At the r2SCAN+rVV10 level, neopentane adsorbed on α-cristobalite SiO2(101) with 4.9 single silanols per nm² (coverage 0.61 per nm², intact) shows a deformation energy of the surface of 0.05 eV, a deformation energy of the adsorbate of 0.01 eV, an interaction energy of the deformed adsorbate and surface of -0.40 eV and a nonlocal dispersion term of the adsorption energy of -0.23 eV.